DFT results

* the reaction 2 NiCp2(g) + SiCl4(g) + 4 H2(g) → Ni2Si(s) + 4 CpH(g) + 4 HCl(g): ωB97M-V with measured sublimation enthalpies and rev-vdW-DF2's formation energy of the solid (remark: this method missed its lab check) reaction enthalpy at 298 K -0.13 eV
* EtCp adsorbed on Co/Si-terminated CoSi2(110): r²SCAN+rVV10//rev-vdW-DF2 (remark: the same calculation in rev-vdW-DF2 missed its lab check) energy of formation from CH4(g) and H2(g) 6.73 eV
* SiN(C(CH3)(NCH3))(CH3) on a (111)-oriented Rh surface: optB88-vdW//rev-vdW-DF2 (remark: the same calculation in rev-vdW-DF2 missed its lab check) ΔE_f [CH4(g)/NH3(g)/SiH4(g)/H2(g) reference] 1.53 eV
* β-Si3N4(0001) surface with 6.0 NH2/nm² and 6.0 NH/nm², reaction N-SiH2(NEt2)* + N → N-SiH2(NEtCHMe)* + NH (hydrogen abstraction by a radical; following N-H* + SiH2(NEt2)2 → N-SiH2(NEt2)* + HNEt2; the grafted Si is bonded to one NH of the surface), computational cell spanning 1.50 nm^2: transition-state theory on r²SCAN+rVV10 (remark: not checked against measurements) log10(r/s⁻¹) per free site from the gas at 1 Torr and 100 °C 2.1, log10(r/s⁻¹) per free site from the gas at 1 Torr and 200 °C 2.7, log10(r/s⁻¹) per free site from the gas at 1 Torr and 300 °C 3.2, log10(r/s⁻¹) per free site from the gas at 1 Torr and 400 °C 3.5
* Ge(100)-p(2×2) + 3.1 H/nm², adsorbed on the bare buckled-dimer surface, reaction 1/2 H2(g) → H(surface), in-plane supercell area: 1.28 nm2: RPA@PBEsol//r²SCAN+rVV10 (remark: r2SCAN+rVV10 missed its lab check on metals) ΔE_r averaged over coverage from 0 to this value -0.52 eV
* SiMe3(OEt) adsorbed on hydroxylated anatase TiO2(001), with 4.7 terminal OH per nm², coverage 0.78 per nm², intact: HSE06-D3//r²SCAN+rVV10 (remark: not checked against measurements; the real surface's reconstruction is left out) adsorption energy E_ads (negative = exothermic) -1.04 eV
* Ti(CH3)CpCl2 adsorbed on Al-terminated γ-TiAl(110): rev-vdW-DF2 d_max(Ti-Cl) within the adsorbate 2.44 Å
* a-GaZnO (Ga:Zn = 5:1), Zn atom (bonded to 4 O; 3.64 Å from the defect) at an O vacancy holding one H (charge -1; as H on metal; the missing O was bonded to 3 Ga; nearest metals Ga at 1.3 Å, Ga at 2.0 Å, Ga at 2.4 Å, Ga at 3.0 Å and Ga at 3.5 Å): LAK on r²SCAN geometries (remark: such values missed their lab check; a learned potential made the glass; metals trap two of the electrons, and in HSE06 such forms are almost never as stable as charge +1) C_Q(⁶⁷Zn) 38.7 MHz
* bare m-ZrO2(-111) surface, etch step (*F)3(*O)2(*OH)ZrF → the surface without it + ZrF4(g) (ZrF4 leaving; once the site has reacted with 4 HF), in-plane supercell area: 1.33 nm2: RPBE//r²SCAN+rVV10 (remark: not checked against measurements) energy change of reaction through to fully separated products 0.68 eV
* a bilayer of α-In2Se3 (fourfold side down) on α-In2Se3 (fourfold side up) in AcBbA BcCaB stacking, at -2% biaxial strain, sites lettered from the bottom, anions in capitals: optB86b-vdW (remark: not checked against measurements; a layer's own planes slip at some shifts, so it may keep its form only by symmetry; sensitive to the choice of valence shells) interlayer spacing d (between the facing atomic planes) 3.077 Å
* AlHCl2 on Mo(110): optB88-vdW//rev-vdW-DF2 (remark: the same calculation in rev-vdW-DF2 missed its lab check on binding energies; some starts fell apart, so it may be short-lived) harmonic-oscillator adsorption free energy at 10 Pa, 200 °C -1.28 eV, harmonic-oscillator adsorption free energy at 10 Pa, 300 °C -1.02 eV, harmonic-oscillator adsorption free energy at 10 Pa, 400 °C -0.78 eV
* reaction Ru(CH3NC(CH3)NCH2)(Me-amd)* → Ru(Me-amd)* + CH3NC(CH3)NCH2* on Ru(0001), Me-amd: N,N'-dimethylacetamidinate: rev-vdW-DF2 length of the breaking Ru-N bond in the transition state 2.66 Å, abs(ν_imag) at the TS, rigid slab 136 cm-1, net adsorbate charge at the transition state from Bader analysis -0.44 e, change in forward activation energy on including zero-point energy -0.03 eV